| formula | system | functional | remark | result |
|---|---|---|---|---|
| regular-density glassy SiO2 (structure created by bond switching) | one HF molecule, at one cell's bottleneck, in a ring of 8 Si and 8 O atoms, centred 2.02 Å from the nearest atom of the undisturbed glass, closest contact H to O 1.50 Å | rev-vdW-DF2 on r2SCAN+rVV10 geometries | not checked against measurements; the glass is a bond-switching model | overall permeation barrier along the optimal minimum-energy path (MEP) through the glass, referenced to the isolated gas species 0.35 eV; bottleneck energy of the easiest diffusion path through the glass, relative to the most stable site 0.82 eV |
| AlN | Na_Al, M_tot = 3 μ_B at q = +1, M_tot = 2 μ_B at q = 0 | r²SCAN | the spin is unsure | generalized coordinate change ΔQ, charge states +1/0 0.87 amu^½ Å; maximum atomic displacement between charge states +1 and 0 0.07 angstrom |
| alpha-Al2O3 | Ta_i, total magnetization (μB): 2 for q = -1, 1 for q = -2, metastable minimum for q = -1 | DD-r2SCAN | one charge is never the lowest (negative U); such barriers missed their lab check, and real ones can be far lower | electron capture barrier Eb (classical, CCD, initial charge state q = -1) 0.65 eV; Marcus barrier for conduction-band electron capture by the -1 charge state 0.57 eV |
| β-Si3N4(0001) with 6.0 NH2 and 6.0 NH per nm² | reaction Ga-N-H* + AlCl3 → Ga-N-AlCl2* + HCl (next cycle's ligand exchange; following N-H* + GaMe3 → N-GaMe2* + CH4 and then N-GaMe2* + NH3 → N-GaMe(NH2)* + CH4 and then N-GaMe(NH2)* + NH3 → N-Ga(NH2)2* + CH4; the grafted Ga is bonded to one N and one NH2 of the surface), 1.50 nm² cell | RPBE//r2SCAN+rVV10 | r2SCAN+rVV10 missed its lab check on barriers; a higher saddle may lie on the way; other bonds change too | largest minimum-to-saddle energy rise 0.07 eV; ETS relative to the separated reactants -1.36 eV; reverse energy barrier, maximum climb from a local minimum to a saddle point 0.32 eV; overall activation energy (maximum energy increase from any state to any later state, including desorption) 1.45 eV |
| amorphous multicomponent oxide with In, Ga and Zn cations in a mole ratio of 1:1:4 | O atom (bonded to 1 Ga and 2 Zn at 1.82 to 1.98 Å), no defects, quench #6 | HSE06 on r2SCAN geometries | such values missed their lab check; a learned potential made the glass | electric quadrupole coupling constant C_Q of the O-17 nucleus 4.92 MHz |
| amorphous multicomponent oxide with In, Ga and Zn cations in a mole ratio of 1:4:1 | O atom (bonded to 2 Ga and 1 Zn; 3.74 Å from the defect) at interstitial H (charge -1; as a hydroxyl; nearest metals Ga at 2.4 Å, Zn at 2.5 Å, Ga at 2.8 Å, In at 2.8 Å and Zn at 3.0 Å) | HSE06 on r2SCAN geometries | such values missed their lab check; a learned potential made the glass; metals trap two of the electrons, and in HSE06 such forms are almost never as stable as charge +1 | electric quadrupole coupling constant C_Q of the O-17 nucleus 4.57 MHz |
| P substituting for Si at the coincidence interface of C54 TiSi2(001) with Ti-terminated TiN(111) | most stable site, one solute atom per 1.38 nm², matched at 7:19 surface cells, rotated by 4.2°, TiN strained by -3.1% and -3.6%, with a the shortest axis and c the longest | r²SCAN | an idealized interface, with no sites tried inside the TiN; may not be fully relaxed; the host has moments that may be an artifact; the interface was relaxed in a higher electronic state | nearest Si neighbor distance of the P solute 2.38 angstrom; nearest Ti neighbor distance of the P solute 2.39 angstrom; Voronoi atomic volume of segregated P 13.9 Å³ |
| gaseous Cr(CO)4(NMe3)⁻ | anion of: tetracarbonyl(trimethylamine)chromium | ωB97M-V//ωB97X-D3(BJ) | - | spin multiplicity of the ground state 2 |
| MgO | F_O–F_O center, charge +1, spin 1/2, about D2h symmetry, nucleus: Mg with 4 O at 2.02 to 2.09 Å, with the most spin, mean of 2 alike | HSE | this charge is never the stable one; the isotropic part lacks core polarization | principal value of A(²⁵Mg) with the lowest magnitude -75.4 MHz; ²⁵Mg principal hyperfine coupling constant of intermediate magnitude -75.5 MHz; magnesium-25 hyperfine interaction along the principal axis of strongest coupling -82.2 MHz |
| substitutional S on the Sc sublattice at the Al3Sc(111)/N-terminated wurtzite AlN(000-1) coincidence interface | interfacial solute density of one atom per 1.16 nm², 4:13 surface cells in coincidence at 13.9°, AlN side strained by 3.2% and 3.2% | RPBE | not checked against measurements; an idealized interface, with no sites tried inside the AlN; the solute relaxes over 1 Å off that site | min E_seg vs. substitutional solute in bulk Al3Sc (E_seg < 0: segregation favored) -2.19 eV |
| reaction Al(C2H5)3* → Al(C2H5)2* + C2H5* on Al-terminated γ-TiAl(110) precovered with 8.8 CH3 per nm² | slab cell with a surface area of 1.37 nm² | rev-vdW-DF2 | this method missed its lab check on clean surfaces' barriers; the surface itself rearranges; the layer has a lower arrangement that the search missed; the search may have missed a lower arrangement of the layer; may include a further rebuilding of the surface; the layer is metastable | activation barrier relative to the adsorbed reactant 1.43 eV |
| antipolar orthorhombic (Pbca) ZrO2 doped with 6.25 cat.% Sr, charge-compensated by oxygen vacancies on 3.12% of the O sites | εxx = εyy = 0% referred to the polar phase's (111) plane, this phase's own lowest-energy orientation, one SQS realization, Zr30Sr2O62 | r2SCAN+rVV10 | - | mean Bader charge on Sr atoms 1.61 e; mean Bader charge on Zr atoms 2.68 e; mean Bader charge on O atoms -1.35 e |